## N₂O adsorbed on the W(110) surface
RPBE//rev-vdW-DF2 results
remark: the same calculation in rev-vdW-DF2 missed its lab check; some starts fell apart, so it may be short-lived
Ead (negative = bound): -0.27 eV
ΔE_form with NH₃, H₂O and H₂ gases as the energy reference: 4.10 eV

## SiMe2(NMe2)2 adsorbed on bare Ni(111), coverage 1.20 per nm², intact
rev-vdW-DF2 results
remark: the same calculation in r2SCAN+rVV10 missed its lab check
energy of adsorption, negative when adsorption is favorable: -1.27 eV

## Ta(NMe2)5 adsorbed on Si(111), with one H on each top Si atom, coverage 0.87 per nm², intact
r2SCAN+rVV10 results
remark: not checked against measurements
energy of adsorption, negative when adsorption is favorable: -0.57 eV

## Hf(NEt2)4 adsorbed on bare TiN(100), molecular adsorption, coverage 0.56 nm⁻²
r2SCAN+rVV10 results
remark: this method missed its lab check
energy of adsorption, negative when adsorption is favorable: -1.77 eV

## SiBr₄/CoSi₂(111) adsorption system, bare substrate with Si-Co-Si trilayer termination, molecular adsorption, coverage 0.91 nm⁻²
r2SCAN+rVV10 results
remark: not checked against measurements; at best metastable, as a reacted form is lower in r2SCAN+rVV10
energy of adsorption, negative when adsorption is favorable: -0.51 eV

## ethylene glycol adsorbed on α-cristobalite SiO2(101) with 4.9 single silanols per nm², coverage 0.61 per nm², intact
RPBE-D3//r2SCAN+rVV10 results
remark: the same calculation in r2SCAN+rVV10 missed its lab check
energy of adsorption, negative when adsorption is favorable: -0.82 eV

## chd adsorbed on Ru(0001) precovered with 2.9 tmm per nm², 1.02 nm² cell, chd: 1,3-cyclohexadiene, tmm: trimethylenemethane
rev-vdW-DF2 results
remark: this method missed its lab check on clean surfaces
Ead (negative = bound): -0.40 eV

## TiCl₄ adsorbed on hydroxylated wurtzite ZnO(101̄0), with 3.0 terminal OH, 3.0 bridging OH and 3.0 H₂O per nm², molecular adsorption, coverage 0.75 nm⁻²
RPA@PBEsol//r2SCAN+rVV10 results
remark: not checked against measurements; partly dissociated, with a bond stretched by over 18%; a bond of the surface opens
energy of adsorption, negative when adsorption is favorable: -1.76 eV

## Hf(OtBu)4 adsorbed on 4H-SiC(0001), with one OH on each top Si atom, coverage 0.56 per nm², intact
HSE06-D3//r2SCAN+rVV10 results
remark: not checked against measurements; an idealized termination
energy of adsorption, negative when adsorption is favorable: -0.88 eV

## atomic S adsorbed on Ir(111), with a quarter layer of O in fcc hollows (2×2), coverage of 0.98 × 10¹⁴ cm⁻²
r2SCAN+rVV10 results
remark: not checked against measurements
energy of adsorption, negative when adsorption is favorable: -5.00 eV

## 3-hexyne adsorbed on amorphous Al2O3 with 7.2 OH per nm², coverage 0.45 per nm², intact
RPBE-D3//r2SCAN+rVV10 results
remark: not checked against measurements; one small patch, and a learned potential made the glass; the surface is metastable, as it has a lower form; a bond of the surface opens
energy of adsorption, negative when adsorption is favorable: -0.91 eV

## AlHBr2 adsorbed on Al-terminated γ-TiAl(110)
RPBE//rev-vdW-DF2 results
remark: the same calculation in rev-vdW-DF2 missed its lab check
Ead (negative = bound): -1.44 eV
formation energy relative to Al(s), HBr(g) and H₂(g): -3.07 eV